Q: What does optB88-vdW//r²SCAN+rVV10 give for the reaction SiH3(NSi2H6) → SiH3* + NSi2H6* at a full inhibitor layer of aniline (bound by aniline → C6H6N* + ½ H2; 4.5 per nm²), less one molecule per cell, on clean TiN(100) surface (lateral cell area: 1.78 nm²) (remark: not checked against measurements; the top may be a constrained point on the way into the layer)?
A: The transition-state energy referenced to the reactants at infinite separation is -0.57 eV and the TS energy on the inhibited surface relative to that on the uninhibited surface, each at its best site is 1.03 eV.

Task: estimate the r²SCAN+rVV10 result for the reaction Ru(chd)(CO)3 → Ru(CO)3* + chd* (Ru(chd)(CO)3 = tricarbonyl(1,3-cyclohexadiene)ruthenium) on native-oxide model for ruthenium consisting of a disordered RuO$_{2}$ layer on Ru(0001) with 3.8 OH per square nanometre (lateral cell area: 1.57 nm²) (remark: this method missed its lab check on barriers; one patch of a glass that a learned potential made; the saddle may be that of another motion).
Answer: transition-state energy referenced to the reactants at infinite separation 0.44 eV

Q: What does optB88-vdW//r²SCAN+rVV10 give for the reaction [C6H5N]H* + LaCp3 → [C6H5N]La(C5H5)2* + CpH (LaCp3 = tris(cyclopentadienyl)lanthanum) at a full inhibitor layer of aniline (bound by aniline → C6H6N* + ½ H2; 2.7 per nm²) on clean W(110) (lateral cell area: 1.48 nm²) (remark: not checked against measurements)?
A: The transition-state energy referenced to the reactants at infinite separation is 0.27 eV, the activation energy from the adsorbed state is 1.60 eV, the final-state energy with products adsorbed, relative to reactants at infinite separation is -0.36 eV and the overall energy change of reaction from isolated reactants to isolated products is 0.39 eV.

Task: estimate the rev-vdW-DF2//r²SCAN+rVV10 result for the reaction Ir(MeCp)(chd) → C12H14Ir* + H* (by C-H scission; Ir(MeCp)(chd) = (1,3-cyclohexadiene)(methylcyclopentadienyl)iridium) on clean Ru(0001) (lateral cell area: 1.01 nm²) (remark: r2SCAN+rVV10 missed its lab check on barriers; a higher saddle may lie on the way; crowded by its periodic images).
Answer: transition-state energy referenced to the reactants at infinite separation -2.18 eV

Task: estimate the ωB97M-V//r²SCAN+rVV10 result for the reaction O-H* + Ru(tmm)(CO)3 → O-Ru(CO)3(tmm·H)* (Ru(tmm)(CO)3 = tricarbonyl(trimethylenemethane)ruthenium) at a full inhibitor layer of phenylphosphonic acid (bound by PhPO3H2 + OH* → PC6H6O3* + H2O; 3.4 per nm²), less one molecule per cell, on amorphous SiO$_{2}$ surface with an OH density of 4.1 nm⁻² (lateral cell area: 1.45 nm²) (remark: not checked against measurements; one patch of a glass that a learned potential made; the slab has a lower form).
Answer: transition-state energy referenced to the reactants at infinite separation 0.71 eV, activation energy from the adsorbed state 1.58 eV, TS energy on the inhibited surface relative to that on the uninhibited surface, each at its best site 0.58 eV and final-state energy with products adsorbed, relative to reactants at infinite separation -0.32 eV

Q: What does rev-vdW-DF2//r²SCAN+rVV10 give for the reaction Hf(MeCp)2Me2 → HfC12H13* + H* + CH3* + CH3* (in which further bonds part too; Hf(MeCp)2Me2 = dimethylbis(methylcyclopentadienyl)hafnium) on clean Mo(110) (lateral cell area: 1.12 nm²) (remark: r2SCAN+rVV10 missed its lab check on barriers; a higher saddle may lie on the way; crowded by its periodic images; other bonds change too)?
A: The transition-state energy referenced to the reactants at infinite separation is -2.15 eV and the largest barrier from any local minimum along the path is 0.24 eV.

Q: What does HSE06-D3(BJ)//r²SCAN+rVV10 give for the reaction Hf(NMe2)4 → HfC8H24N4(H)* (in which the surface's O-H bond parts, with what it took from the surface in brackets; Hf(NMe2)4 = tetrakis(dimethylamido)hafnium) at a full inhibitor layer of p-toluidine (bound by toluidine + OH* → C7H8N* + H2O; 4.2 per nm²), less one molecule per cell, on amorphous HfO$_{2}$ surface with an OH density of 6.7 nm⁻² (lateral cell area: 1.19 nm²) (remark: not checked against measurements; one patch of a glass that a learned potential made)?
A: The transition-state energy referenced to the reactants at infinite separation is -0.16 eV, the activation energy from the adsorbed state is 0.76 eV and the final-state energy with products adsorbed, relative to reactants at infinite separation is -0.75 eV.

Task: estimate the ωB97M-V//r²SCAN+rVV10 result for the reaction O-H* + HfCl4 → O-HfCl3* + HCl at a full inhibitor layer of butylphosphonic acid (bound by BuPO3H2 + OH* → PC4H10O3* + H2O; 1.4 per nm²) on amorphous WO$_{3}$ slab with a surface OH density of 4.1 per nm², modeling the native oxide on tungsten (lateral cell area: 1.46 nm²) (remark: not checked against measurements; one patch of a glass that a learned potential made).
Answer: transition-state energy referenced to the reactants at infinite separation -0.45 eV, activation energy from the adsorbed state 0.79 eV, TS energy on the inhibited surface relative to that on the uninhibited surface, each at its best site 0.26 eV, final-state energy with products adsorbed, relative to reactants at infinite separation -1.33 eV and overall energy change of reaction from isolated reactants to isolated products -0.99 eV

Q: What does optB88-vdW//r²SCAN+rVV10 give for the reaction HfCl4 → HfCl3* + Cl* at a full inhibitor layer of octylphosphonic acid (bound by OctPO3H2 → PC8H18O3* + ½ H2; 5.4 per nm²), less one molecule per cell, on bare Cu(111) (1.48 nm² cell) (remark: not checked against measurements; from a constrained structure, not a true saddle; the inhibitors move aside, over an unknown barrier; the reference layer relaxed to a lower form; the top may be a constrained point on the way into the layer)?
A: The transition-state energy referenced to the reactants at infinite separation is 1.23 eV and the TS energy on the inhibited surface relative to that on the uninhibited surface, each at its best site is 1.94 eV.

Q: What does r²SCAN+rVV10 give for the reaction O-[C3H9Si]* + Ru(EtCp)2 → O-Ru(EtCp)* + [C3H9Si]EtCp (Ru(EtCp)2 = bis(ethylcyclopentadienyl)ruthenium) at a full inhibitor layer of (dimethylamino)trimethylsilane (bound by SiMe3(NMe2) + H* → SiC3H9* + C2H7N; 2.8 per nm²) on native cobalt oxide, modelled as wurtzite CoO(0001) with 5.7 bridging OH/nm² (lateral cell area: 1.40 nm²) (remark: not checked against measurements; from a constrained structure, not a true saddle)?
A: The transition-state energy referenced to the reactants at infinite separation is 5.74 eV and the activation energy from the adsorbed state is 6.34 eV.

Q: What does ωB97M-V//r²SCAN+rVV10 give for the reaction O-[C3H9Si]* + InCp → O-In* + [C3H9Si]C5H5 (InCp = (cyclopentadienyl)indium) at a full inhibitor layer of (dimethylamino)trimethylsilane (bound by SiMe3(NMe2) + H* → SiC3H9* + C2H7N; 2.7 per nm²), less one molecule per cell, on amorphous Al$_{2}$O$_{3}$ surface with an OH density of 7.2 nm⁻² (lateral cell area: 1.11 nm²) (remark: not checked against measurements; one patch of a glass that a learned potential made; the slab has a lower form)?
A: The transition-state energy referenced to the reactants at infinite separation is 1.56 eV, the activation energy from the adsorbed state is 2.55 eV, the final-state energy with products adsorbed, relative to reactants at infinite separation is 1.03 eV and the overall energy change of reaction from isolated reactants to isolated products is 1.87 eV.

Task: estimate the r²SCAN+rVV10 result for the reaction CoCp2 → C10H9Co* + H* (by C-H scission; CoCp2 = bis(cyclopentadienyl)cobalt) at a full inhibitor layer of acetic acid (bound by AcOH → C2H3O2* + ½ H2; 6.8 per nm²) on bare Co(0001) (1.47 nm² cell) (remark: not checked against measurements; an unconfirmed saddle; the inhibitors move aside, over an unknown barrier).
Answer: transition-state energy referenced to the reactants at infinite separation 2.34 eV, activation energy from the adsorbed state 2.69 eV and TS energy on the inhibited surface relative to that on the uninhibited surface, each at its best site 3.34 eV

Task: estimate the ωB97M-V//r²SCAN+rVV10 result for the reaction MoF6 → MoF5* + F* on GaN(0001) fully covered by OH and H$_{2}$O in a 3:1 ratio, one per top Ga site (lateral cell area: 1.05 nm²) (remark: r2SCAN+rVV10 missed its lab check on barriers; other bonds change too; the polar slab has an unscreened field; the saddle may be that of another motion; the slab has a lower form).
Answer: transition-state energy referenced to the reactants at infinite separation -0.32 eV

Task: estimate the optB88-vdW//r²SCAN+rVV10 result for the reaction MoH2(C5H5)* + H2 → MoH3* + CpH on amorphous Si3N4 with 4.3 NH2 and 4.3 NH per nm², carrying the product of N-H* + MoCp2H2 → N-MoH2(C5H5)* + CpH (1.16 nm² cell) (remark: not checked against measurements; a lower path may exist; its edge-sharing tetrahedra may be unusually reactive; one patch of a glass that a learned potential made; the slab has a lower form).
Answer: transition-state energy referenced to the reactants at infinite separation 0.40 eV

Q: What does optB88-vdW//r²SCAN+rVV10 give for the reaction [C4H9S]* + Hf(NMe2)4 → NMe2* + [C4H9S]Hf(NMe2)3 (Hf(NMe2)4 = tetrakis(dimethylamido)hafnium) at a full inhibitor layer of butanethiol (bound by BuSH → C4H9S* + ½ H2; 6.5 per nm²) on clean NiAl(110) surface (lateral cell area: 0.92 nm²) (remark: not checked against measurements; a higher saddle may lie on the way; a surface atom is drawn up, over an unknown barrier; an inhibitor lifts off the surface, over an unknown barrier; from a constrained structure, not a true saddle; includes a rearrangement of the surface; the products lie above the transition state; the top may be a constrained point on the way into the layer)?
A: The transition-state energy referenced to the reactants at infinite separation is 0.85 eV.

Task: estimate the r²SCAN+rVV10 result for the reaction MoO2Cl2 → MoOCl2* + O* at a full inhibitor layer of pyridine (bound by pyridine → C5H4N* + ½ H2; 5.2 per nm²) on clean distorted cubic-phase TaN(100) (lateral cell area: 1.54 nm²) (remark: not checked against measurements; the ideal slab's distortion is peculiar to this cell; the reference layer relaxed to a lower form).
Answer: transition-state energy referenced to the reactants at infinite separation 0.42 eV, TS energy on the inhibited surface relative to that on the uninhibited surface, each at its best site 5.86 eV and final-state energy with products adsorbed, relative to reactants at infinite separation -1.19 eV

Q: What does ωB97M-V//r²SCAN+rVV10 give for the reaction Ru(acac)2(CO)2 → RuC12H14O6* (in which its C bonds to the surface's O; Ru(acac)2(CO)2 = bis(acetylacetonato)dicarbonylruthenium) on hydroxylated m-ZrO$_{2}$(-111), bridging OH coverage 4.5 nm⁻² (lateral cell area: 1.33 nm²) (remark: r2SCAN+rVV10 missed its lab check on barriers; the saddle may be that of another motion)?
A: The transition-state energy referenced to the reactants at infinite separation is 0.51 eV.